Crystal & Symmetry & Case & Method & Remark & Result \\
\hline
alpha-AgSbS2 & C2/c & Sn on Sb's site & r2SCAN with HSE06 band edges & - & emission width at 300 K (electron capture at charge 0) 0.29 eV \\
Ca2Sb & I4/mmm & O on Sb's site, in the growth that favours it most & r2SCAN+rVV10 with HSE06 band edges & further charges may be stable & formation energy with Fermi level in mid gap 2.74 eV \\
zircon-type HfSiO$_4$ & - & $\mathrm{v_{Si}}$–$\mathrm{F_{O}}$ & hybrid DFT (HSE06) & the host may rearrange around F_O–v_Si(+2); a lower state of F_O–v_Si(+2) may be missing; F_O–v_Si can rearrange into a lower defect; shallow levels aren't counted & highest stable charge 2 e \\
SrCaCu(PO4)2 & P-1 & (001) surface, ending in Sr over 2 O & DFT (r2SCAN) & - & moment within spheres of topmost atoms (Cu) 0.69 μB \\